DFT results

Adsorbed atomic Br on the (0001) surface of Ru (space group P63/mmc) (unreconstructed, with the A step (close-packed, with a square microfacet), on the vicinal (01-19) surface with terraces 10.5 Å wide on average, between A and B steps in turn, one Br per 8.1 Å of step) was studied in r²SCAN+rVV10 on rescaled PBEsol geometries (remark: this method missed its lab check), where its binding energy to the step (from its best terrace site to its best step site, positive if it gathers at steps) equals 0.20 eV, its change in the step energy per length (on moving the Br from the terrace to the step) equals -25 meV/Å, its log10 of the ratio of its best step site's occupancy to its best terrace site's (dilute Boltzmann estimate at 25 °C) equals 3.4, its log10 of the ratio of its best step site's occupancy to its best terrace site's (dilute Boltzmann estimate at 200 °C) equals 2.2 and its log10 of the ratio of its best step site's occupancy to its best terrace site's (dilute Boltzmann estimate at 400 °C) equals 1.5. Within RPBE on rescaled PBEsol geometries, atomic carbon adsorbed on the (110) surface of W (space group Im-3m) (unreconstructed, with the step along [1-11], on the vicinal (5 4 -1) surface with terraces 11.6 Å wide, one C per 8.2 Å of step) (remark: the same calculation in r2SCAN+rVV10 missed its lab check) is found to have a binding energy to the step (from its best terrace site to its best step site, positive if it gathers at steps) of -0.23 eV, a change in the step energy per length (on moving the C from the terrace to the step) of 28 meV/Å, a log10 of the ratio of its best step site's occupancy to its best terrace site's (dilute Boltzmann estimate at 25 °C) of -3.9, a log10 of the ratio of its best step site's occupancy to its best terrace site's (dilute Boltzmann estimate at 200 °C) of -2.4 and a log10 of the ratio of its best step site's occupancy to its best terrace site's (dilute Boltzmann estimate at 400 °C) of -1.7.